VMo2TaS8 (space group Pmm2, #25)
functional: r²SCAN+rVV10
lattice parameter a: 3.218 Å
length of lattice vector b: 12.19 Å
unit-cell parameter c: 5.584 Å

L12 Pd3Cu, cobalt-on-copper substitution (Co(Cu)), site fraction 1/8
functional: DFT-r2SCAN
lattice parameter a: 3.839 Å
average of the 12 shortest interatomic distances from the doping site: 2.715 Å
per-atom volume change ΔV/V_0: 0.164 %

Nb3CN2 (space group P-6m2, #187), oxygen-on-nitrogen substitution (O(N)) (site 2 of 3), site fraction 1/16
functional: DFT-r2SCAN
lattice parameter a: 2.985 Å
unit-cell parameter c: 17.23 Å
average of the 6 shortest interatomic distances from the doping site: 2.274 Å
per-atom volume change ΔV/V_0: 0.098 %

8H-SiC (space group P63mc), Pd substituting for Si (site 1 of 4), 12.5% Pd
functional: DFT-r2SCAN
lattice parameter a: 3.077 Å
unit-cell parameter c: 20.72 Å
average of the 4 shortest interatomic distances from the doping site: 2.080 Å
per-atom volume change ΔV/V_0: 2.835 %

Ga2SeTe2 (space group Cm, #8), lead-on-gallium substitution (Pb(Ga)) (next to 1 Se and 3 Te), site fraction 1/12
functional: DFT-r2SCAN
lattice parameter a: 14.09 Å
length of lattice vector b: 3.996 Å
unit-cell parameter c: 5.969 Å
average of the 4 shortest interatomic distances from the doping site: 3.016 Å
per-atom volume change ΔV/V_0: 2.372 %

CsInBr3 (space group P-1), I substituting for Br (site 1 of 3), 1 in 18
functional: DFT-PBEsol
lattice parameter a: 6.109 Å
length of lattice vector b: 7.992 Å
unit-cell parameter c: 9.296 Å
mean separation between the doped site and its nearest neighbour (NN): 2.770 Å
per-atom volume change ΔV/V_0: 1.263 %

CaYZn10 (space group Pmmm, #47), lithium-on-zinc substitution (Li(Zn)) (site 2 of 5), site fraction 1/20
functional: DFT-r2SCAN
lattice parameter a: 4.168 Å
length of lattice vector b: 5.252 Å
unit-cell parameter c: 9.269 Å
average of the 8 shortest interatomic distances from the doping site: 2.655 Å
per-atom volume change ΔV/V_0: 0.333 %

CdSnO3 (space group Pnma, #62), bismuth-on-cadmium substitution (Bi(Cd)), site fraction 1/8
functional: DFT-r2SCAN
lattice parameter a: 5.640 Å
length of lattice vector b: 7.963 Å
unit-cell parameter c: 5.526 Å
average of the 8 shortest interatomic distances from the doping site: 2.504 Å
per-atom volume change ΔV/V_0: 2.402 %

Mg2ZnGa9 (space group P4/mmm, #123), cadmium-on-gallium substitution (Cd(Ga)) (site 3 of 4), site fraction 1/18
functional: DFT-r2SCAN
lattice parameter a: 4.160 Å
unit-cell parameter c: 12.29 Å
average of the 12 shortest interatomic distances from the doping site: 2.978 Å
per-atom volume change ΔV/V_0: 1.282 %

Mn3Si (space group Fm-3m, #225), cadmium-on-manganese substitution (Cd(Mn)) (next to 4 Mn and 4 Si), site fraction 1/24
functional: DFT-PBEsol
remark: doubtful
lattice parameter a: 5.610 Å
average of the 8 shortest interatomic distances from the doping site: 2.552 Å
per-atom volume change ΔV/V_0: 2.501 %

MgAl2O4 (space group Cmcm), C substituting for O (next to 3 Al), 1 in 24
functional: DFT-HSE06
lattice parameter a: 2.802 Å
length of lattice vector b: 9.183 Å
unit-cell parameter c: 9.386 Å
average of the 3 shortest interatomic distances from the doping site: 2.038 Å
per-atom volume change ΔV/V_0: 1.633 %

AgCu2 (space group Cm, #8), cobalt-on-copper substitution (Co(Cu)) (site 3 of 6), site fraction 1/24
functional: DFT-r2SCAN
lattice parameter a: 3.924 Å
length of lattice vector b: 3.919 Å
unit-cell parameter c: 15.85 Å
average of the 13 shortest interatomic distances from the doping site: 2.690 Å
per-atom volume change ΔV/V_0: 0.158 %

ZrCuGa (space group Pnma, #62)
functional: DFT-r2SCAN
lattice parameter a: 6.527 Å
length of lattice vector b: 4.152 Å
unit-cell parameter c: 7.241 Å
ρ: 7.599 g cm⁻³
mean distance to the closest neighbouring atom: 2.559 Å
smallest interatomic separation: 2.422 Å

In3Ga2AlSb6 (space group P2, #3)
functional: DFT-r2SCAN
lattice parameter a: 6.341 Å
length of lattice vector b: 6.376 Å
unit-cell parameter c: 10.02 Å

roquesite (CuInS2), lithium-on-indium substitution (Li(In)), 12.5% Li substitution
functional: DFT-r2SCAN
lattice parameter a: 5.489 Å
unit-cell parameter c: 11.10 Å
average of the 4 shortest interatomic distances from the doping site: 2.410 Å
per-atom volume change ΔV/V_0: -1.476 %

FeCo2Pt3Ni2 (space group P4mm)
functional: DFT-r2SCAN
lattice parameter a: 2.742 Å
unit-cell parameter c: 13.60 Å
ρ: 14.23 g cm⁻³
mean distance to the closest neighbouring atom: 2.542 Å
smallest interatomic separation: 2.397 Å

3R beta-CuCNS (space group R3m), Sb substituting for S, 1 in 8
functional: DFT-r2SCAN
lattice parameter a: 3.844 Å
unit-cell parameter c: 16.50 Å
mean separation between the doped site and its nearest neighbour (NN): 2.084 Å
per-atom volume change ΔV/V_0: 3.765 %

Ta2CrS5Se (space group Cm, #8)
functional: r²SCAN+D3(BJ)
lattice parameter a: 5.726 Å
length of lattice vector b: 9.881 Å
unit-cell parameter c: 6.444 Å
ρ: 6.212 g cm⁻³
mean distance to the closest neighbouring atom: 2.421 Å
angle between the a and c axes of the conventional cell: 106.7 degrees

PrCu2Ge2 (space group I4/mmm)
functional: DFT-PBEsol
lattice parameter a: 4.080 Å
unit-cell parameter c: 10.17 Å
ρ: 8.103 g cm⁻³
mean distance to the closest neighbouring atom: 2.565 Å
smallest interatomic separation: 2.421 Å
measured: a = 4.154, c = 10.206 Å (CeAl2Ga2 type)

CaPdBN (space group P4/nmm, #129)
functional: DFT-r2SCAN
lattice parameter a: 3.751 Å
unit-cell parameter c: 7.647 Å
measured: a = 3.774, c = 7.609 Å (tetragonal)

RuSi4P4 (space group P1, #1), aluminum-on-silicon substitution (Al(Si)) (site 2 of 4), site fraction 1/16
functional: DFT-r2SCAN
lattice parameter a: 4.942 Å
length of lattice vector b: 5.686 Å
unit-cell parameter c: 6.196 Å
average of the 4 shortest interatomic distances from the doping site: 2.393 Å
per-atom volume change ΔV/V_0: 0.583 %

Ta4CoSi (space group I422, #97)
functional: DFT-r2SCAN
lattice parameter a: 6.155 Å
unit-cell parameter c: 4.973 Å
ρ: 14.29 g cm⁻³
mean distance to the closest neighbouring atom: 2.579 Å
smallest interatomic separation: 2.487 Å

Ba2As (space group I4/mmm), Pb substituting for As, 1 in 10
functional: DFT-r2SCAN
lattice parameter a: 5.080 Å
unit-cell parameter c: 18.09 Å
average of the 9 shortest interatomic distances from the doping site: 3.629 Å
per-atom volume change ΔV/V_0: 2.421 %

Ta2Nb2TiC5 (space group R3m, #160), hafnium-on-niobium substitution (Hf(Nb)) (site 2 of 2), site fraction 1/8
functional: DFT-r2SCAN
lattice parameter a: 3.151 Å
unit-cell parameter c: 38.51 Å
average of the 6 shortest interatomic distances from the doping site: 2.258 Å
per-atom volume change ΔV/V_0: 0.496 %

BaPt2In (space group P6_3/mmc, #194)
functional: DFT-r2SCAN
lattice parameter a: 4.655 Å
unit-cell parameter c: 11.10 Å

Rh2ZnIn2 (space group P4/mbm, #127)
functional: DFT-r2SCAN
lattice parameter a: 6.532 Å
unit-cell parameter c: 4.032 Å
ρ: 9.670 g cm⁻³
mean distance to the closest neighbouring atom: 2.570 Å
smallest interatomic separation: 2.494 Å

Ta2Ru3IrAl2 (space group P4mm, #99)
functional: DFT-r2SCAN
lattice parameter a: 3.071 Å
unit-cell parameter c: 12.36 Å

Pd2AgZn (space group Fm-3m), Co substituting for Pd, 1 in 16
functional: DFT-r2SCAN
lattice parameter a: 6.207 Å

Ti2IrRhNi2Al2 (space group P-4m2, #115)
functional: DFT-r2SCAN
lattice parameter a: 4.238 Å
unit-cell parameter c: 5.986 Å

TiIrCoSi (space group F-43m, #216)
functional: DFT-r2SCAN
remark: not the ground state
lattice parameter a: 5.933 Å

Mg2Pb5S5Se2 (space group Cm)
functional: DFT-r2SCAN
lattice parameter a: 7.098 Å
length of lattice vector b: 4.098 Å
unit-cell parameter c: 24.02 Å

MoPt3Ni3 (space group P6_3/m, #176), zinc-on-nickel substitution (Zn(Ni)), site fraction 1/12
functional: DFT-r2SCAN
lattice parameter a: 7.069 Å
unit-cell parameter c: 4.339 Å
average of the 12 shortest interatomic distances from the doping site: 2.668 Å
per-atom volume change ΔV/V_0: 0.844 %